{"compound": "Cd4Hg2S5Se", "space_group": "P3m1, No. 156", "method": "PET-OMat-S (machine-learned potential)", "remark": "without LO-TO splitting", "highest optical phonon frequency at Γ [cm^-1]": 278}
{"compound": "ordered Sc0.25Al0.75N", "space_group": "R3m, No. 160", "method": "DD-r2SCANH", "calculated band-gap energy [eV]": 4.8}
{"compound": "Sb2AsS2", "space_group": "C2/m", "method": "r2SCAN+D3(BJ)", "calculated band-gap energy [eV]": 0.3}
{"compound": "BiGa2FeO6", "space_group": "R3, No. 146", "system": "constrained to the BiIn2FeO6 lattice", "method": "r2SCAN+rVV10", "magnetic moment per atom [μ_B/atom]": 0.5}
{"compound": "Rh4PdNi", "space_group": "Amm2, No. 38", "method": "MACE-MPA-0 (machine-learned potential)", "GH [GPa]": 84.36, "Hill-averaged Young's modulus [GPa]": 224.8, "ν_VRH": 0.332, "isotropic aggregate VP [km/s]": 5.401, "polycrystalline shear wave velocity [km/s]": 2.708, "θD from elastic constants [K]": 376.3}
{"compound": "NpAsS", "space_group": "P4/nmm, No. 129", "system": "ε_biax = +1.5% in the (001) plane", "method": "r²SCAN", "atomic volume [A^3/atom]": 22}
{"compound": "CrCu3", "space_group": "Pmmn, No. 59", "method": "LDA", "remark": "not the ground state", "density of states N(E) averaged over approximately EF ± 0.2 eV [states/eV per atom]": 0.732, "spin polarization near the Fermi level [%]": 30.44, "maximum local spin moment [Bohr magnetons]": 2.916}
{"compound": "Gd3AlO", "space_group": "P-4m2, No. 115", "system": "at p = 3 GPa", "method": "r2SCAN+SOC", "calculated band-gap energy [eV]": 0.0}
{"compound": "C11H15CuCl2N2O2", "space_group": "P1, No. 1", "method": "rVV10", "remark": "doubtful: the cell isn't fully relaxed", "CBM effective mass [m0]": 5.83}
{"compound": "Mo2Cu3Ni3", "space_group": "P-6m2, No. 187", "method": "WC", "density of states N(E) averaged over approximately EF ± 0.2 eV [states/eV per atom]": 1.306}
{"compound": "ordered TaW0.8Mo0.2", "space_group": "P4/mmm, No. 123", "system": "uniaxial ε_[110] = +3%, ε⊥ = 0", "method": "r²SCAN", "density of states N(E) averaged over approximately EF ± 0.2 eV [states/eV per atom]": 0.704, "uniaxial stress (+ tensile, − compressive) [GPa]": 9.627}
{"compound": "Ba6ZnAu", "space_group": "I4/mmm", "method": "r2SCAN+rVV10", "density of states N(E) averaged over approximately EF ± 0.2 eV [states/eV per atom]": 1.069}
{"compound": "neptunium monoantimonide (NpSb)", "space_group": "P4/mmm, No. 123", "method": "r²SCAN", "remark": "doubtful: it relaxed to a cell whose proportions differ from the given one's by over 8%", "heat of formation [eV/atom]": -0.7}
{"compound": "SrCdSCl2", "space_group": "P2/m", "method": "HSE06", "calculated band-gap energy [eV]": 2.9}
{"compound": "C4H5N3O2", "space_group": "P1, No. 1", "system": "at p = 6 GPa", "method": "r2SCAN+D3(BJ)", "directional harmonic mean hole mass ⟨1/mh*⟩⁻¹ [m0]": 1.433}
{"compound": "MgZn5SiO8", "space_group": "Immm, No. 71", "method": "r²SCAN", "CBM effective mass [m0]": 0.29}